DFT results

AgBaO₂ (P4/mmm); GGA-PBEsol; bulk resistivity at room temperature 18 micro-ohm cm
RhZr₃O (Cmcm); Boltzmann equation in r2SCAN+rVV10 (remark: without scattering by electrons; metallic, and in good metals electrons carry most of the heat; the lattice part leaves out scattering by electrons, so may be too high); κL anisotropy (max/min) at room temperature from the r²SCAN phonon BTE 1.47; lattice thermal conductivity along the least conductive direction at room temperature (BTE, r2SCAN) 3.69 W m-1 K-1; average lattice thermal conductivity at room temperature (r2SCAN+rVV10) 4.7 W m-1 K-1
AlCuEr₂ (P4/mmm); r²SCAN; crystallographic density Dx 8.31 g/cc; formation energy with respect to competing phases 31 meV per atom; N(EF) 0.61 per eV per atom
CrInF₆ (R3̄); r2SCAN+U; calculated band gap 3.5 eV
Ba₃Sb₂P (P6̄2m); perturbation theory (r2SCAN); electronic relative permittivity εel provided to AMSET 8.2
chalcopyrite silver gallium ditelluride, temperature: 300, mass of: Ag, mass: 35.0; Boltzmann equation in r2SCAN+rVV10, with Ag's mass set to 35; directionally averaged κL at room temperature from the r2SCAN phonon BTE with one element's mass altered 2.67 W m-1 K-1; largest eigenvalue of κ_lat (r2SCAN, phonon BTE, T = 300 K, one element's mass altered) 2.70 W m-1 K-1; κ_lat along the lowest-conductivity axis (T = 300 K, BTE, r²SCAN, mass of one atomic species changed) 2.61 W m-1 K-1; lattice thermal conductivity anisotropy κ_max/κ_min at room temperature with one element's mass changed (BTE, r2SCAN) 1.03; direction-averaged κL at room temperature without isotope scattering (r2SCAN phonon BTE, modified atomic mass for one element) 2.70 W m-1 K-1; mean relative phonon linewidth at room temperature (BTE, r2SCAN, one element's mass changed) 2.04 %
InScS₃ (R3m); r2SCAN+rVV10; modulus of rigidity (G) 22 GPa; E-modulus 55 GPa
Rh₆Ba₅O₁₈ (Im3̄); r2SCAN, for the best-conducting or the mean polarisation (remark: above a zero of ε1 at 1.11 eV that is too damped to count); lowest plasmon resonance energy (max-conductivity or avg. polarization) 19.13 eV